Calculated properties

Calculations on an O atom (bonded to 2 In and 2 Zn; 3.13 Å from the defect) at an O vacancy (charge 0; the missing O was bonded to 3 In and 1 Zn; nearest metals In at 1.7 Å, In at 2.1 Å, Zn at 2.3 Å, In at 2.4 Å and Zn at 3.3 Å) in amorphous phase of In-Ga-Zn-O with 4:1:1 cation stoichiometry with r2SCAN (remark: such values missed their lab check; a learned potential made the glass; it may ionize in a larger cell; the sign means little, as η is near 1) yield an electric quadrupole coupling constant C_Q of the O-17 nucleus of 2.62 MHz and an EFG tensor asymmetry of 0.95.